Computed values

Calculations on the 10 non-hydroxyl O atoms (those within 4 Å of the defect) at interstitial H (charge +1; as a hydroxyl; nearest metals Ga at 2.6 Å, Zn at 2.7 Å, In at 2.7 Å, In at 3.0 Å and In at 3.0 Å) in melt-quenched amorphous InGaZnO4 (quench rate 270 K/ps) with DFT-r2SCAN (remark: not checked against measurements; a learned potential made the glass; includes a lasting rearrangement of the glass; without the cell's charged background, about 0.2 eV higher per unit of positive charge) yield an average O 1s XPS binding-energy shift (initial-state approximation, referenced to the same atoms without the defect) of -0.10 eV.